First-principles data

Crystal & Space group & Case & Theory & WF [eV] \\
\hline
ordered CdSnSb1.5As0.5 & C2, monoclinic & (110) facet, outermost layer Cd, subsurface Sb & r²SCAN+rVV10 & 3.48 \\
AlTa3N4 & Pm-3m, cubic & (111) facet, outermost layer 4 N, subsurface AlTa3 & DFT-r2SCAN & 4.05 \\